First-principles data

ZnHF (Pmn21) by DFT (PBEsol) → onset of strong absorption (10 per μm) 3.016 eV, reflectance at 589 nm 16.58 %, refractive index at 589 nm 2.373, extinction coefficient at 589 nm 0.000, refractive index at 193 nm 1.758, extinction coefficient at 193 nm 0.869